{"compound": "Be3Mg2La4Si5", "space_group": "Amm2", "method": "r2SCAN", "mean atomic volume [Å3/atom]": 20.9}
{"compound": "NbSr3LiN4", "space_group": "Pnna", "method": "r2SCAN", "crystal density [g/cc]": 4.61, "E_compound − E_competing phases [meV/atom]": 24, "cohesive energy Ec [eV atom⁻¹]": 4.71}
{"compound": "O3-ScNaO2", "space_group": "R-3m", "method": "HSE06", "ΔHf [eV atom⁻¹]": -2.97}
{"compound": "ZrThF8", "space_group": "P-4", "method": "r2SCAN", "crystal density [g/cc]": 6.32, "cohesive energy Ec [eV atom⁻¹]": 6.09}
{"compound": "Cu2KS2", "space_group": "P42/m", "method": "r2SCAN+rVV10", "ωp,mid/ωp,max (principal values)": 0.10}
{"compound": "Tl3AuPd4Se2", "space_group": "I4/mmm", "method": "r2SCAN+rVV10", "mean atomic volume [Å3/atom]": 20.6}
{"compound": "SiSeS", "space_group": "I212121", "method": "r2SCAN+rVV10", "computed bandgap energy [eV]": 2.86}
{"compound": "Tl3Sr5", "space_group": "I4/mcm", "method": "r2SCAN+rVV10", "crystal density [g/cc]": 5.67}
{"compound": "RhRuBaN", "space_group": "Pmmm", "method": "r2SCAN", "mean atomic volume [Å3/atom]": 20.3}
{"compound": "Be2LaN2", "space_group": "I4/mcm", "method": "r2SCAN", "total magnetic moment per atom [μB/atom]": 0.00}
{"compound": "SnRh2Ca", "space_group": "Fm-3m", "method": "r2SCAN", "total magnetic moment per atom [μB/atom]": 0.00}
{"compound": "Li2GeO3", "space_group": "Cmc21", "method": "r2SCAN", "ion-clamped dielectric constant": 2.87, "lowest zone-center optical phonon frequency [cm-1]": 156, "maximum phonon frequency ω_max at Γ (with NAC) [cm-1]": 890, "lowest polar transverse optical phonon frequency ωTO [cm-1]": 346, "static birefringence Δn(0)": 0.35}